DFT results

r2SCAN meta-GGA run on a-InGaZnO (In:Ga:Zn = 5:1:6), O atom (bonded to 3 In and 1 Zn at 2.05 to 2.37 Å), melt-quench model no. 5, without defects (remark: such values missed their lab check; a learned potential made the glass) finished: NQCC C_Q for ¹⁷O = 2.18 MHz, EFG tensor asymmetry = 0.62
rev-vdW-DF2 run on CHCN adsorbed on Al/Ru-terminated RuAl(110) finished: C–N bond length in the adsorbate = 1.29 Å
HSE06 on r2SCAN geometries run on non-crystalline Ga2O3, O atom (bonded to 3 Ga at 1.91 to 2.03 Å), melt-quench model no. 7, without defects (remark: such values missed their lab check; a learned potential made the glass) finished: NQCC C_Q for ¹⁷O = 3.25 MHz
r2SCAN with a full core hole run on a-InGaZnO (In:Ga:Zn = 1:4:1), mean spectrum of 8 random O atoms, quenched structure 1, no defects, broadening of 1 eV, energy axis shifted so the ZnO peak matches experiment (remark: such values missed their lab check; a learned potential made the glass) finished: O K-edge XANES onset energy at σ = 0.25 Mb = 532.66 eV, center of gravity of the O K-edge absorption from 528 to 548 eV = 538.62 eV, O K-edge absorption peak energy (single peak) = 534.9 eV
B3LYP-D4/C-PCM run on third intermediate in breaking the Si-O bond of the SiO2 model cluster SiF3-OSi(OH)3 with H3PO4 in water, 2 further explicit waters, etchant at 1 mol/L, associative path; at this point: adduct finished: internuclear distance of the scissile Si–O bond to the leaving group = 1.925 Å
RPBE//rev-vdW-DF2 run on Br transfer from adsorbed SiH3Br to the Si/Ti-terminated C54-TiSi2(131) surface (unit cell with a < b < c) to give SiH3* and Br* (remark: the saddle has no imaginary mode on a rigid slab; it probably has a faster way to split; the saddle is mainly another motion than the bond's breaking) finished: Ea from the adsorbed reactant = 0.51 eV, Ea,app (from the gas-phase reactant) = -0.25 eV
TASK on r2SCAN geometries run on GaP (F-43m) at 6.25% C occupancy of the P site (1.5×10²¹ C atoms per cm³), periodically repeated neutral dopants, lattice constants fixed at the undoped r2SCAN values, no SOC (remark: the same calculation in HSE06 missed its lab check) finished: theoretical hole-induced band gap change in the pristine host (jellium model, equal carrier density) = 0.047 eV, Drude effective mass of the pure host with as many valence-band holes on a homogeneous negative background = 0.465 m_0, unscreened free-carrier plasma energy of the dopant-free host under p-type jellium doping to the same carrier concentration = 2.14 eV
HISS run on H at an interstitial site in amorphous In-Ga-Zn oxide (In:Ga:Zn = 4:1:1 at. ratio), 174-atom cell, configuration 5, Fermi energy at the conduction band edge, ½H2 reference (remark: a learned potential made the glass; not checked against measurements; corrected for the glass's own relaxation) finished: formation energy at the most stable site in charge state +1 = -1.03 eV
rev-vdW-DF2//r2SCAN+rVV10 run on bulk AlF3 in R-3c, etch reaction AlF3(s) + 2 PEt3(g) → AlF3(PEt3)2(g) (remark: only r2SCAN+rVV10 has a lab check's verdict) finished: ΔE_rxn per atom removed (overall reaction) = 0.65 eV
DD-RSH-CAM run on BN in F-43m, interstitial Si (remark: the guest may have taken a host atom's site) finished: r_min(Si–N), charge state q = +1 = 1.71 Å, r_min(Si–N), charge state q = -1 = 1.73 Å
RPBE//rev-vdW-DF2 run on MoO2Cl2(ads) → MoOCl2(ads) + O(ads) on Mo(321) at a B precoverage of 16.2 nm⁻², 1.11 nm² of surface per periodic cell (remark: the search may have missed a lower arrangement of the layer) finished: Ea,app (from the gas-phase reactant) = -0.49 eV, change in transition-state energy from the clean surface, with both energies relative to the gas = 3.36 eV
LC-ωPBE-D3(BJ)/SMD//B3LYP-D4 run on aqueous cleavage of the Si-H bond of Si(OH)-H on an edge of a ten-atom cage cut from silicon and capped with H, as on a (100) face (a cluster model of silicon) by OH⁻ with N(CH3)4⁺, 3 extra explicit H2O, [preassociated etchant] = 1 M, associative alternative to the lowest-energy path found (remark: this method missed its lab check) finished: Gibbs free energy barrier at 25 °C (largest rise from the reactants or any preceding minimum) = 53.6 kJ mol⁻¹
ωB97M-V/SMD//B3LYP-D4 run on the aqueous oxidation of the Si-Si bond of SiHF-Si on an edge of a ten-atom cage cut from silicon and capped with H, as on a (100) face (a cluster model of silicon) by H2O2 with HCl, 3 further explicit waters, etchant at 1 mol/L, its parts already together, one-step oxidation (remark: this method missed its lab check; the change with temperature is unreliable) finished: Gibbs free energy barrier at 80 °C (largest rise from the reactants or any preceding minimum) = 96.3 kJ mol⁻¹, log10 of the pseudo-first-order Eyring rate constant per bond in s⁻¹ at 80 °C and 1 mol/L preassociated etchant = -1.4
HSE06 ΔSCF on r2SCAN geometries run on amorphous In-Ga oxide (In:Ga = 2:1), Ga atom (neighbours O at 1.83, 1.86, 2.08 and 2.11 Å; H at 1.54 Å; nearest metal In at 3.20 Å; 1.54 Å from the defect) at an O vacancy holding two H (charge 0; as two H on metals; the missing O was bonded to 1 In and 2 Ga; nearest metals Ga at 1.9 Å, Ga at 2.0 Å, In at 2.5 Å, In at 3.1 Å and In at 3.3 Å) (remark: not checked against measurements; a learned potential made the glass) finished: gallium 2p core-level binding energy minus its mean value in the film without defects = -0.42 eV
harmonic transition-state theory on r2SCAN+rVV10//rev-vdW-DF2 run on surface reaction N₂H₄(ads) → 2 NH₂(ads) on Rh(211) with 1.7 preadsorbed acetylacetonate ligands per nm², 1.78 nm² cell, acac: acetylacetonate (remark: the same calculation in rev-vdW-DF2 missed its lab check on clean surfaces' barriers; the slab's lower magnetic state isn't used) finished: 200 °C forward rate constant, log10(k/s⁻¹) = 8.9, 300 °C forward rate constant, log10(k/s⁻¹) = 9.8, 400 °C forward rate constant, log10(k/s⁻¹) = 10.5, log10 of the reverse rate constant in s⁻¹ at 300 °C, per site at unit coverages = -9.5
PBEsol on r2SCAN+rVV10 geometries run on anatase polymorph of TiO2 doped substitutionally with 1 Sc (for Ti) and interstitially with 1 Li per 16 formula units, minimum-energy arrangement among those tried, cell and ions relaxed to zero stress, Pmm2, a ≤ b along the undistorted anatase axes (remark: this method missed its lab check) finished: optical dielectric constant ε_opt (E ∥ a) = 6.64, high-frequency dielectric constant along b = 6.59, c-axis electronic dielectric constant = 6.05
TASK run on Ga vacancy near the pseudomorphic Al0.25Ga0.75N/GaN(0001) interface, 3.6 Å deep in GaN from interface 1, the Ga-polar (0001) face of GaN in contact with Al0.25Ga0.75N, 4-fold N coordinated (remark: one site in one model; one charge is only metastable; the defect moves or rebonds away from this site; a broken-symmetry spin state; the same calculation in HSE06 missed its lab check) finished: +2/+1 CTL relative to the GaN VBM = -0.34 eV
r2SCAN+rVV10//rev-vdW-DF2 run on reaction Ni(dmap)2* → Ni(dmap)* + dmap* on Al/Ni-terminated NiAl(110) precovered with 7.3 CH3 per nm², 1.64 nm² cell, dmap: 1-dimethylamino-2-propoxide (remark: the same calculation in rev-vdW-DF2 missed its lab check on clean surfaces' barriers; only an estimate, as no saddle converged; DFT didn't follow the whole path) finished: Ea from the adsorbed reactant = 1.75 eV, Ea,app (from the gas-phase reactant) = 0.91 eV
LAK on r2SCAN geometries run on a-Ga-Zn-O (cation ratio Ga:Zn = 1:2), Zn atom (bonded to 4 O; to 5 O without the defect; 3.59 Å from the defect) at an O vacancy holding two H (charge 0; as two H on metals; the missing O was bonded to 1 Ga and 3 Zn; nearest metals Ga at 1.7 Å, Zn at 2.2 Å, Zn at 2.4 Å, Zn at 2.5 Å and Zn at 3.3 Å) (remark: such values missed their lab check; a learned potential made the glass; includes a lasting rearrangement of the glass) finished: electric quadrupole interaction constant C_Q(⁶⁷Zn) = -19.1 MHz
DD-PBE0 on HSE06 geometries run on GaN, complex of Cd replacing Ga and Al replacing Ga, charge 0, spin 1/2, about Cs symmetry, nucleus: Al with 4 N at 1.85 to 1.91 Å, part of the defect, 3.38 Å from the atom with the most spin finished: e²qQ/h of ²⁷Al = -2.93 MHz, site spin magnetisation (Voronoi-cell integration) = -0.001 electrons
r2SCAN + transition-state theory with r2SCAN vibrations run on Si atom adsorbed on the Si-terminated C49-ZrSi2(130) surface, unreconstructed, termination with the lowest surface energy (remark: this method missed its lab check on pure metals' adatoms; a lower path may exist; this ideal face wouldn't be stable in equilibrium) finished: log10 of the defect diffusion coefficient in cm²/s at 300 °C perpendicular to [001] = -12.2
r2SCAN on HSE06 geometries run on monoclinic HfO2 in #14, Sc replacing Hf, charge +1, spin 1, about C1 symmetry, nucleus: Sc with 7 O at 2.11 to 2.21 Å, part of the defect, 2.16 Å from the atom with the most spin (remark: not checked against measurements; a lower, rearranged state exists) finished: scandium-45 quadrupole coupling constant (QCC) = 8.32 MHz
r2SCAN meta-GGA run on a-Ga-Zn-O (cation ratio Ga:Zn = 1:1), O atom (neighbours Ga at 1.93 Å (which has 4 O), Zn at 1.94 Å (4 O), Ga at 2.00 Å (3 O), Zn at 2.07 Å (4 O); 1.7 Å from the defect) at an O vacancy (charge 0; the missing O was bonded to 2 Ga and 1 Zn; nearest metals Ga at 1.4 Å, Zn at 1.8 Å, Ga at 2.0 Å, Zn at 3.1 Å and Zn at 3.2 Å) (remark: such values missed their lab check; a learned potential made the glass) finished: NQCC C_Q for ¹⁷O = -1.46 MHz, EFG tensor asymmetry = 0.66
rev-vdW-DF2 run on atomic oxygen on Ru(10-11), 4.5 O/nm² adlayer (3 per cell), weakest-bound atom in its most stable position, in the presence of the other adatoms finished: lowest of three vibrational eigenfrequencies with only the O atom free to move = 286 1/cm, second lowest of the three O normal-mode frequencies in a rigid host = 331 1/cm, largest of the three oxygen vibration frequencies in the rigid-lattice approximation = 529 1/cm